Simulation summary

- tetragonal Ba3Sc2O5I2 (space group I4/mmm): r2SCAN shifted to the HSE06 gap + spin-orbit coupling zero-frequency electronic refractive index 2.02, high-frequency dielectric constant 4.09, RI at 589 nm 2.07, double refraction at long wavelengths 0.017, Δn at 589 nm 0.021, reciprocal dispersive power 31
- BaHfSe3 (space group Cmcm): r2SCAN+rVV10 shifted to the HSE06 gap zero-frequency electronic refractive index 2.83, high-frequency dielectric constant 7.99, RI at 589 nm 3.36, double refraction at long wavelengths 0.300, Δn at 589 nm 0.630, direct-transition absorption onset at α = 1 × 10⁴ cm⁻¹ 1.56 eV
- monoclinic K2ErPuTe4 (space group P2/m): r2SCAN+rVV10 shifted to the HSE06 gap zero-frequency electronic refractive index 2.42, high-frequency dielectric constant 5.84, RI at 589 nm 2.69, double refraction at long wavelengths 0.210, Δn at 589 nm 0.397, direct-transition absorption onset at α = 1 × 10⁴ cm⁻¹ 2.12 eV
- perovskite CdVO3 (space group Pnma): r2SCAN+U shifted to the HSE06 gap zero-frequency electronic refractive index 2.58, high-frequency dielectric constant 6.63, RI at 589 nm 2.91, double refraction at long wavelengths 0.255, Δn at 589 nm 0.508, direct-transition absorption onset at α = 1 × 10⁴ cm⁻¹ 1.95 eV
- monoclinic CaFe2Br8 (space group C2/m): r2SCAN+U+rVV10 shifted to the HSE06 gap zero-frequency electronic refractive index 1.92, high-frequency dielectric constant 3.69, RI at 589 nm 2.04, double refraction at long wavelengths 0.123, Δn at 589 nm 0.187, reciprocal dispersive power 7.6
- monoclinic TlIn5S8 (space group Cm): r2SCAN shifted to the HSE06 gap zero-frequency electronic refractive index 2.60, high-frequency dielectric constant 6.77, RI at 589 nm 2.82, double refraction at long wavelengths 0.031, Δn at 589 nm 0.049, direct-transition absorption onset at α = 1 × 10⁴ cm⁻¹ 2.74 eV
- Na2Ag2CaBr6 (space group C2/m): r2SCAN+rVV10 shifted to the HSE06 gap zero-frequency electronic refractive index 1.87, high-frequency dielectric constant 3.49, RI at 589 nm 1.91, double refraction at long wavelengths 0.008, Δn at 589 nm 0.009, reciprocal dispersive power 30
- Ca2CuRuO6 (space group C2): r2SCAN shifted to the HSE06 gap zero-frequency electronic refractive index 3.33, high-frequency dielectric constant 11.1, RI at 589 nm 2.59, double refraction at long wavelengths 0.089, Δn at 589 nm 0.954, direct-transition absorption onset at α = 1 × 10⁴ cm⁻¹ 1.42 eV
- rhombohedral Na3PtPu3S8 (space group R-3m): r2SCAN shifted to the HSE06 gap zero-frequency electronic refractive index 2.56, high-frequency dielectric constant 6.54, RI at 589 nm 3.27, double refraction at long wavelengths 0.510, Δn at 589 nm 1.283, direct-transition absorption onset at α = 1 × 10⁴ cm⁻¹ 1.76 eV
- SbB2O4F (space group P32): r2SCAN shifted to the HSE06 gap zero-frequency electronic refractive index 1.86, high-frequency dielectric constant 3.45, RI at 589 nm 1.89, double refraction at long wavelengths 0.046, Δn at 589 nm 0.050, reciprocal dispersive power 38
- monoclinic K2TiHF7 (space group P2_1/m): r2SCAN shifted to the HSE06 gap zero-frequency electronic refractive index 1.46, high-frequency dielectric constant 2.14, RI at 589 nm 1.47, double refraction at long wavelengths 0.030, Δn at 589 nm 0.032, reciprocal dispersive power 60
- triclinic AlVO3 (space group P-1): r2SCAN+U shifted to the HSE06 gap zero-frequency electronic refractive index 2.01, high-frequency dielectric constant 4.05, RI at 589 nm 2.07, double refraction at long wavelengths 0.117, Δn at 589 nm 0.170, reciprocal dispersive power 17
- K2Th2S5 (space group Cmce): r2SCAN+rVV10 shifted to the HSE06 gap zero-frequency electronic refractive index 2.38, high-frequency dielectric constant 5.67, RI at 589 nm 2.54, double refraction at long wavelengths 0.229, Δn at 589 nm 0.322, direct-transition absorption onset at α = 1 × 10⁴ cm⁻¹ 3.02 eV
- monoclinic Tl3ErSc2Se6 (space group C2/m): r2SCAN+rVV10 shifted to the HSE06 gap zero-frequency electronic refractive index 2.87, high-frequency dielectric constant 8.25, RI at 589 nm 3.24, double refraction at long wavelengths 0.142, Δn at 589 nm 0.240, direct-transition absorption onset at α = 1 × 10⁴ cm⁻¹ 2.35 eV
- PbZrF6 (space group Fm-3m): r2SCAN shifted to the HSE06 gap + spin-orbit coupling zero-frequency electronic refractive index 1.48, high-frequency dielectric constant 2.18, RI at 589 nm 1.49, reciprocal dispersive power 44, direct-transition absorption onset at α = 1 × 10⁴ cm⁻¹ 6.29 eV, theoretical absorption onset relative to the band gap 0.00 eV
- cubic PbCd6O8 (space group Fm-3m): r2SCAN shifted to the HSE06 gap zero-frequency electronic refractive index 2.19, high-frequency dielectric constant 4.79, RI at 589 nm 2.33, direct-transition absorption onset at α = 1 × 10⁴ cm⁻¹ 2.62 eV, theoretical absorption onset relative to the band gap 1.35 eV, direct-transition absorption onset at α = 10 × 10⁴ cm⁻¹ 3.09 eV
- tetragonal FrAuH3 (space group I4/mmm): r2SCAN shifted to the HSE06 gap zero-frequency electronic refractive index 2.00, high-frequency dielectric constant 4.01, RI at 589 nm 2.09, double refraction at long wavelengths 0.094, Δn at 589 nm 0.126, reciprocal dispersive power 14
- monoclinic Ba3Y2Cu2PtO10 (space group C2/m): r2SCAN shifted to the HSE06 gap zero-frequency electronic refractive index 2.05, high-frequency dielectric constant 4.21, RI at 589 nm 2.10, double refraction at long wavelengths 0.115, Δn at 589 nm 0.140, reciprocal dispersive power 28
- orthorhombic ordered InI0.25Br0.75 (space group Cmmm): r2SCAN+rVV10 shifted to the HSE06 gap zero-frequency electronic refractive index 2.55, high-frequency dielectric constant 6.51, RI at 589 nm 2.89, double refraction at long wavelengths 0.008, Δn at 589 nm 0.014, direct-transition absorption onset at α = 1 × 10⁴ cm⁻¹ 1.58 eV
- cubic LiTaFeGe (space group F-43m): r2SCAN shifted to the HSE06 gap zero-frequency electronic refractive index 4.43, high-frequency dielectric constant 19.6, RI at 589 nm 5.86, direct-transition absorption onset at α = 1 × 10⁴ cm⁻¹ 2.28 eV, theoretical absorption onset relative to the band gap 0.69 eV, direct-transition absorption onset at α = 10 × 10⁴ cm⁻¹ 2.34 eV
- C6HF3N4 (space group P212121): r2SCAN+rVV10 shifted to the HSE06 gap zero-frequency electronic refractive index 1.70, high-frequency dielectric constant 2.90, RI at 589 nm 1.75, double refraction at long wavelengths 0.102, Δn at 589 nm 0.109, reciprocal dispersive power 21
- orthorhombic Ba3(BH4)3(BO3) (space group Cmc2_1): r2SCAN shifted to the HSE06 gap zero-frequency electronic refractive index 1.62, high-frequency dielectric constant 2.62, RI at 589 nm 1.64, double refraction at long wavelengths 0.016, Δn at 589 nm 0.017, reciprocal dispersive power 51
- rhombohedral Ge3H (space group R-3m): r2SCAN+rVV10 shifted to the HSE06 gap zero-frequency electronic refractive index 3.22, high-frequency dielectric constant 10.4, RI at 589 nm 4.10, double refraction at long wavelengths 0.518, Δn at 589 nm 1.376, direct-transition absorption onset at α = 1 × 10⁴ cm⁻¹ 1.71 eV
- ZrMo2O8 (space group P-3m1): r2SCAN+rVV10 shifted to the HSE06 gap zero-frequency electronic refractive index 2.05, high-frequency dielectric constant 4.18, RI at 589 nm 2.10, double refraction at long wavelengths 0.033, Δn at 589 nm 0.035, reciprocal dispersive power 25